First-principles data

- CCHCC(O)CH₂CH₂CC/Ir(100): rev-vdW-DF2 shortest bond from adsorbate C to surface Ir 1.96 Å, shortest bond from adsorbate O to surface Ir 2.02 Å, longest C-C bond length within the adsorbate 1.54 Å, C-O bond length within the adsorbate 1.37 Å